Simulation summary

[HSE06] orthorhombic PtLaSb [Cmcm, no. 63]: average DOS within approximately ±0.4 eV of the Fermi level = 0.319 states/eV per atom